[AK13] Cd2 Mg2 Te5 Zn1 (Imm2): onset of strong absorption (10 per μm) = 3.212 eV, reflectance at 589 nm = 18.62 %, refractive index at 589 nm = 2.518, extinction coefficient at 589 nm = 0.000, refractive index at 193 nm = 2.229, extinction coefficient at 193 nm = 2.188
[r2SCAN] Se2 Te1 Zn3 (I-4m2), uniaxial [100] strain of +3%, laterally clamped: onset of strong absorption (10 per μm) = 2.890 eV, reflectance at 589 nm = 23.87 %, refractive index at 589 nm = 2.899, extinction coefficient at 589 nm = 0.175, refractive index at 193 nm = 1.793, extinction coefficient at 193 nm = 2.075
[PBEsol] Ag1 Cl6 Mn1 Sn1 Tl1 (R3), in the TlAgMnSnBr6 lattice: onset of strong absorption (10 per μm) = 2.865 eV, reflectance at 589 nm = 16.08 %, refractive index at 589 nm = 2.339, extinction coefficient at 589 nm = 0.000, refractive index at 193 nm = 1.801, extinction coefficient at 193 nm = 1.250
[HSE12] chalcopyrite MgGeP2: onset of strong absorption (10 per μm) = 3.117 eV, reflectance at 589 nm = 26.20 %, refractive index at 589 nm = 3.097, extinction coefficient at 589 nm = 0.000, refractive index at 193 nm = 2.145, extinction coefficient at 193 nm = 2.543
[PBEsol] O3 Pb1 Zr1 (R-3c): onset of strong absorption (10 per μm) = 3.167 eV, reflectance at 589 nm = 22.80 %, refractive index at 589 nm = 2.828, extinction coefficient at 589 nm = 0.000, refractive index at 193 nm = 2.460, extinction coefficient at 193 nm = 2.274 [experimental value: O3 Pb1 Zr1 (Pbam): refractive index = 2.18 (at 589 nm, middle principal value)]
[HSEsol] La1 N2 O1 Ta1 (P3_221): onset of strong absorption (10 per μm) = 2.644 eV, reflectance at 589 nm = 26.57 %, refractive index at 589 nm = 3.127, extinction coefficient at 589 nm = 0.001, refractive index at 193 nm = 2.161, extinction coefficient at 193 nm = 1.444
[HSE06] Na2 Se4 Si1 Zn1 (I-42m), in the Na2CdSiSe4 lattice: onset of strong absorption (10 per μm) = 3.483 eV, reflectance at 589 nm = 15.46 %, refractive index at 589 nm = 2.296, extinction coefficient at 589 nm = 0.005, refractive index at 193 nm = 2.168, extinction coefficient at 193 nm = 1.197
[DD-PBE0] Al1 Cl6 In1 (C2), uniaxial strain ε = +1.5% along [100]: onset of strong absorption (10 per μm) = 6.867 eV, reflectance at 589 nm = 7.238 %, refractive index at 589 nm = 1.736, extinction coefficient at 589 nm = 0.000, refractive index at 193 nm = 2.039, extinction coefficient at 193 nm = 0.000
[HSE06] cotunnite HfO2 (Pnma), +1% uniaxial strain along [010]: onset of strong absorption (10 per μm) = 6.603 eV, reflectance at 589 nm = 14.36 %, refractive index at 589 nm = 2.220, extinction coefficient at 589 nm = 0.000, refractive index at 193 nm = 2.865, extinction coefficient at 193 nm = 0.094 [experimental value: unstrained HfO2 (phase not stated): refractive index = 1.95 (infrared)]
[r2SCAN] Cd1 Ge1 Na2 S4 (Pmn2_1): onset of strong absorption (10 per μm) = 3.688 eV, reflectance at 589 nm = 14.76 %, refractive index at 589 nm = 2.248, refractive index at 193 nm = 2.293, extinction coefficient at 193 nm = 1.378
[LAK] Li9 N1 S3 (Pm-3m): onset of strong absorption (10 per μm) = 4.825 eV, reflectance at 589 nm = 12.12 %, refractive index at 589 nm = 2.068, extinction coefficient at 589 nm = 0.000, refractive index at 193 nm = 3.121, extinction coefficient at 193 nm = 1.022
[BEEF-vdW] Ag2GeSSe2 (Cmc21): onset of strong absorption (10 per μm) = 1.237 eV, reflectance at 589 nm = 29.46 %, refractive index at 589 nm = 2.944, extinction coefficient at 589 nm = 1.068, refractive index at 193 nm = 2.010, extinction coefficient at 193 nm = 1.588
[r2SCANh] Hf1 S3 Se5 Sn3 (P3m1), biaxial ε_∥ = +2%, (0001) plane: onset of strong absorption (10 per μm) = 2.441 eV, reflectance at 589 nm = 29.90 %, refractive index at 589 nm = 3.412, extinction coefficient at 589 nm = 0.066, refractive index at 193 nm = 2.437, extinction coefficient at 193 nm = 2.196
[PBEsol] Ca3NiMnO6 (R-3c), -1.2% biaxial strain in the (11-20) plane (remark: not the ground state): onset of strong absorption (10 per μm) = 2.870 eV, reflectance at 589 nm = 19.03 %, refractive index at 589 nm = 2.538, extinction coefficient at 589 nm = 0.143, refractive index at 193 nm = 1.982, extinction coefficient at 193 nm = 1.040
[evGW0@PBEsol] C1 O1 (Pnma), at 0.5 GPa: onset of strong absorption (10 per μm) = 11.53 eV, extinction coefficient at 589 nm = 0.000
[r2SCAN] Cu1 Nb1 S3 (R-3): onset of strong absorption (10 per μm) = 0.786 eV, reflectance at 589 nm = 49.31 %, extinction coefficient at 589 nm = 2.768, refractive index at 193 nm = 1.780, extinction coefficient at 193 nm = 1.544
[PBEsol] O3 Sc1 Y1 (Pnma): onset of strong absorption (10 per μm) = 4.863 eV, reflectance at 589 nm = 15.15 %, refractive index at 589 nm = 2.275, extinction coefficient at 589 nm = 0.000, refractive index at 193 nm = 2.586
[HSE06] Ag1 Cu1 F2 S2 Sr2 (P-4m2): onset of strong absorption (10 per μm) = 4.221 eV, reflectance at 589 nm = 14.39 %, refractive index at 589 nm = 2.223, extinction coefficient at 589 nm = 0.000, refractive index at 193 nm = 2.247, extinction coefficient at 193 nm = 1.078
[r2SCAN] LuSc3In2F14 (Imm2): onset of strong absorption (10 per μm) = 4.748 eV, reflectance at 589 nm = 7.046 %, refractive index at 589 nm = 1.723, extinction coefficient at 589 nm = 0.000, refractive index at 193 nm = 1.282, extinction coefficient at 193 nm = 0.772
[LAK] Bi2 K1 Nb1 O6 (R3): onset of strong absorption (10 per μm) = 3.682 eV, reflectance at 589 nm = 16.94 %, refractive index at 589 nm = 2.399, extinction coefficient at 589 nm = 0.000, refractive index at 193 nm = 1.872, extinction coefficient at 193 nm = 1.676
[r2SCAN-L] Pb2 Se1 Te1 (Cm): onset of strong absorption (10 per μm) = 1.560 eV, reflectance at 589 nm = 54.01 %, refractive index at 589 nm = 5.450, extinction coefficient at 589 nm = 2.409, refractive index at 193 nm = 0.758, extinction coefficient at 193 nm = 1.601
[evGW@r2SCAN] Cd3 Ga3 O14 Sb1 Si2 (P321): onset of strong absorption (10 per μm) = 5.980 eV, reflectance at 589 nm = 7.350 %, refractive index at 589 nm = 1.744, extinction coefficient at 589 nm = 0.000, refractive index at 193 nm = 2.009, extinction coefficient at 193 nm = 0.220
[TASK] Pb1 S1 (I4/mmm) (remark: doubtful): onset of strong absorption (10 per μm) = 2.550 eV, extinction coefficient at 589 nm = 0.251
[HSE06] antifluorite Mg2Ge (Fm-3m), uniaxial strain ε = +1% along [001]: onset of strong absorption (10 per μm) = 2.268 eV, reflectance at 589 nm = 42.45 %, refractive index at 589 nm = 4.733, extinction coefficient at 589 nm = 0.160, refractive index at 193 nm = 0.673, extinction coefficient at 193 nm = 2.334 [experimental value: unstrained Mg2Ge (Fm-3m): refractive index = 3.73]